CsRbGdLuO4(001) surface in P2/m, monoclinic by r2SCAN+rVV10 -> γ_surf 0.61 J m⁻²
Si2OTeF4 in Cmcm, (100) surface by r2SCAN+rVV10 -> γ_surf 0.11 J m⁻²
KBaScMoO6(112) surface in P42/mmc, tetragonal by r²SCAN -> γ_surf 1.11 J m⁻²
thallium indium sulfide-II(0001) surface by r2SCAN+rVV10 -> γ_surf 0.33 J m⁻²
Nb7C6 in R-3, (02-21) surface by r²SCAN -> γ_surf 2.46 J m⁻²
sodium monogermanide (NaGe) in I41/a, tetragonal, (310) surface plane by r²SCAN -> γ_surf 0.40 J m⁻²
OsAs4(100) surface in P21/c, monoclinic by r2SCAN+rVV10 -> γ_surf 1.08 J m⁻²
Zn2SnS4(211) surface in I-4, tetragonal by r²SCAN -> γ_surf 0.60 J m⁻²
YRhO3(100) surface in Pnma, orthorhombic by r²SCAN -> γ_surf 1.86 J m⁻²
thallium oxalate (Tl2C2O4) in Pbam, orthorhombic, (011) surface plane by r2SCAN+rVV10 -> γ_surf 0.27 J m⁻²
KYPt2(001) surface in Pmmn, orthorhombic by r²SCAN -> γ_surf 0.11 J m⁻²
Zr3NbO(310) surface in Pm-3m, cubic by r²SCAN -> γ_surf 1.93 J m⁻²